Formula, Case, Theory, Remark, Result
In2O3 with an amorphous structure, "In atom (bonded to 6 O; 3.82 Å from the defect) at interstitial H (charge +1; as a hydroxyl; nearest metals In at 2.7 Å, In at 2.7 Å, In at 2.7 Å, In at 3.2 Å and In at 3.8 Å)", r²SCAN, "such values missed their lab check, which had only other elements; a learned potential made the glass; the structure isn't a minimum in HSE06", quadrupole coupling C_Q of ¹¹⁵In -153 MHz; field-gradient asymmetry η 0.62
amorphous indium gallium zinc oxide with an atomic ratio of In:Ga:Zn = 1:1:4, "In atom (bonded to 5 O; 3.83 Å from the defect) at an O vacancy with one H 3.6 Å away (charge -1; as H on metal; the missing O was bonded to 2 In and 2 Zn; the metals nearest to the vacant site are In at 1.8 Å, In at 2.1 Å, Zn at 2.3 Å, Zn at 2.4 Å and In at 3.5 Å)", HSE06 on r2SCAN geometries, "such values missed their lab check, which had only other elements; a learned potential made the glass; it may ionize in a larger cell; metals trap two of the electrons, and in HSE06 such forms are almost never as stable as charge +1", quadrupole coupling C_Q of ¹¹⁵In -213 MHz